DFT results

Ti₃Al (trititanium aluminide) (P6₃/mmc), (0001) surface plane
functional: DFT (r2SCAN)
adsorption energy of intact H₂O (r²SCAN): -0.95 eV

Al₂₈C₂₁P (R3), spin-paired calculation
functional: DFT (r2SCAN)
mean atomic volume: 11.4 Å3/atom

YSb3Se6 (P21/m)
functional: DFT (r2SCAN)
net spin moment: 0.00 μB per atom

Fe₃Pd₈(131) surface (Cmmm)
functional: DFT (r2SCAN)
electron work function: 4.49 eV

wurtzite-derived zinc antimony nitride(001) surface (Cmc2₁)
functional: DFT (r2SCAN)
remark: may be polar
surface formation energy: 1.44 J m⁻²

perovskite SrIrO3 (Pnma), (100) surface
functional: RPBE
DFT-RPBE adsorption energy E_ads of O: 1.40 eV
CO adsorption energy (RPBE): -1.31 eV
RPBE adsorption energy of O relative to that of CO: 2.72 eV

cubic Pb₂MgTeO₆
functional: DFT (r2SCAN)
crystal density: 8.64 g/cm³
energy relative to the most stable decomposition products: 6 meV atom⁻¹
E_coh per atom: 4.28 eV per atom

SrAuIn(210) surface (Pnma)
functional: DFT (r2SCAN)
electron work function: 3.11 eV

La2In3Sn3 (Pmmm)
functional: DFT (r2SCAN)
E_form: -0.60 eV per atom

MgAl₂GeN₄ (I-42m)
functional: DFT (PBEsol)
G: 99 GPa
Young's modulus: 250 GPa

Pd₅AuTe(101) surface (P4/mmm)
functional: DFT (r2SCAN)
surface formation energy: 1.16 J m⁻²

Sc₄Bi₂O (I4/mmm)
functional: DFT (r2SCAN)
G: 40 GPa
Young's modulus: 102 GPa